Calculated properties

crystal & space group & case & theory & result \\
\hline
orthorhombic MnAl2 & Immm & - & r2SCAN & cell volume per atom 13.9 Å³ per atom \\
tetragonal In2SbSe(110) & P4/mmm & - & r2SCAN & WF 4.40 eV \\
tetragonal TiNi6Ge(111) & P4/mmm & spin-restricted & r2SCAN & surface energy 2.39 J/m^2 \\
triclinic OsSbTe & P-1 & spin-restricted & r²SCAN+rVV10 & heat of formation -0.08 eV atom⁻¹ \\
orthorhombic Y2Ni2Au & Cmmm & - & r2SCAN & heat of formation -0.59 eV atom⁻¹ \\
orthorhombic Bi2TeO6 & Cmce & - & DD-r²SCANH with spin-orbit coupling & excess of the smallest direct bandgap over the fundamental bandgap at the DD-r2SCANH level 0.02 eV \\
monoclinic C6H12O8·H2O & C2/c & - & HSE06 & computed energy gap 6.95 eV \\
monoclinic BaAu2Bi2 & P21/m & - & HSE06 & computed energy gap 0.00 eV \\
Ti5Al2C3 & R-3m & - & r2SCAN & lowest formation energy of an AB + BA antisite defect pair 3.06 eV \\
hexagonal RbInMo6Se6 & P-6 & - & r2SCAN & heat of formation -0.68 eV atom⁻¹ \\
tetragonal Tb2ZrAl9 & P4/mmm & - & r2SCAN & root mean square Fermi velocity 8.54 10⁵ m/s; Drude plasma frequency for E ∥ a 5.33 eV; ωp (E ∥ b) 5.33 eV; intraband plasma frequency for c-axis polarisation 5.11 eV \\
trigonal SrAg2Se2(10-11) & P-3m1 & - & r2SCAN & VBM depth below vacuum 4.62 eV \\